Simulation summary

1. Ge1 Si3 (Cmcm, #63), (110) slab, 6.3 Å layer with hydrogen surface passivation: DFT (PBEsol) ionization energy 4.79 eV
2. In1 O4 Sc1 Zn1 (R3m, #160), N_O defect (next to 1 Sc and 3 Zn), substitution level 1/16: DFT (PBEsol) a-axis length 3.405 Å, c-axis length 26.40 Å, average distance from the dopant site to its 4 nearest neighbors 2.056 Å, relative change in volume per atom 0.187 %
3. t-Se, neutral H_i defect, supercell size: 27 atoms, reference: pure elements: DFT (PBEsol) (remark: doubtful) defect formation enthalpy ΔH_f 0.70 eV
4. Hf2 Ni1 Ru1 (Fm-3m, #225), (110) slab, t_film = 9.1 Å: SevenNet-l3i5 (machine-learned potential) E_surf 1.14 J m-2
5. Al1 N1, slab model of the (10-10) surface, t ≈ 8 Å, outermost Al atoms replaced with Sc: r2SCAN meta-GGA calculated smallest direct gap 2.084 eV
6. TaB (Fm-3m), (001) surface, 11.5 Å film: PBE+SOC workfunction 4.90 eV [measured: TaB (Cmcm): work function 2.89 eV]
7. α-quartz SiO2 (P3221), (0001) surface, 16.3 Å film: r2SCAN0+D4 E_vac − E_CBM 3.58 eV [measured: SiO2 (amorphous): electron affinity 0.9 eV (298 K)]
8. Fe1 S2, slab model of the (001) surface, t ≈ 8 Å, outermost S atoms replaced with Te: DFT-LDA (remark: doubtful) E_vac − E_CBM 4.54 eV
9. As3 Sb3 Se4 Te5, 2D form: DFT-LDA (remark: doubtful) E_vac − E_CBM 4.45 eV
10. In4AsP3 (Cm): GFN1-xTB (tight binding) V/N 26.9 A^3/atom
11. orthorhombic LaTaO4: DFT (PBE) calculated maximum bandgap in the neighbourhood of the Fermi energy 3.405 eV, calculated highest occupied to lowest unoccupied eigenvalue gap 3.405 eV
12. chalcopyrite BeSiN2 (I-42d, #122): HSE06@PBE calculated maximum bandgap in the neighbourhood of the Fermi energy 4.920 eV, calculated highest occupied to lowest unoccupied eigenvalue gap 4.920 eV
13. B2 VFe, (110) slab, t_film = 8.0 Å: AM05 electronic density of states near the Fermi level (within about 0.2 eV) 1.025 states/eV per atom, spin polarization near E_F 21.96 %, maximum spin magnetic moment on a single atom 0.352 μ_B
14. Pt4Pd4Te15S (P3m1): DFT (PBEsol) electronic density of states near the Fermi level (within about 0.4 eV) 0.443 states/eV per atom
15. Mo2 N2 Ru1 Ti1 (Imm2, #44), (100) slab, t_film = 6.3 Å: r2SCAN+rVV10 workfunction 4.08 eV
16. 1T-TiSe2, Sc_Ti defect, biaxial ε_∥ = -3.6% on (0001), doping level 1/9: r2SCAN meta-GGA electronic density of states near the Fermi level (within about 0.4 eV) 0.272 states/eV per atom
17. Cu1 Pd1 Sn2 (Pnnm, #58), (010) slab, t_film = 7.0 Å: DFT (PBEsol) mean NN distance 2.595 Å, z_max − z_min of the slab's atomic positions 5.284 Å, minimum nearest-neighbour distance 2.584 Å
18. Hf5 Sc1 (P-62m, #189), (10-10) slab, t_film = 19.1 Å: r2SCAN meta-GGA (remark: doubtful: it includes the strain energy of another functional's geometry) E_surf 2.10 J m-2
19. Al2 Ga2 N3 P1 (P3m1, #156), neutral V_P defect, supercell size: 32 atoms, reference: pure elements: PBE+D4 (remark: doubtful: it includes the strain energy of another functional's geometry) defect formation enthalpy ΔH_f 0.16 eV
20. Hf2Sn2S3Se5 (Pm), Bi substituting for Se (site 2 of 5), 1 in 10: r2SCAN+D3(BJ) calculated highest occupied to lowest unoccupied eigenvalue gap 0.000 eV
21. WMoGe2Si2 (P4mm), Mn substituting for W, 1 in 4: DFT (PBE) electronic density of states near the Fermi level (within about 0.4 eV) 0.225 states/eV per atom, spin polarization near E_F 8.74 %, total spin moment per cell 0.816 μ_B, maximum spin magnetic moment on a single atom 0.973 μ_B
22. Au1 Cu2 Sn3 (C2/m, #12), (100) slab, t_film = 10.9 Å: DFT-LDA electronic density of states near the Fermi level (within about 0.2 eV) 0.425 states/eV per atom
23. wurtzite ZnS, (10-10) slab, t_film = 13.1 Å: optB86b-vdW (remark: doubtful: it includes the strain energy of another functional's geometry) E_surf 0.60 J m-2
24. Ge2 Si3 (R3m, #160), neutral V_Si defect (site 5 of 6), Si-rich limit, 40-atom supercell: SevenNet-l3i5 (machine-learned potential) defect formation enthalpy ΔH_f 1.58 eV